formula & case & functional & electron affinity [eV] \\
\hline
Bi₂SnTe₄ & 2D form, at the lattice parameters of GeBi₂Te₄ & DFT (PBE) & 4.15 \\
yttrium(III) chloride & 2D form, at the lattice parameters of InCl₃ & rSCAN & 3.58 \\
SnCdCl₄ & 2D form & r2SCAN meta-GGA & 3.67 \\
MoWS₄ & 2D form, uniaxial Δa/a0 = +2%, with a the shortest lattice vector & revPBE & 4.04 \\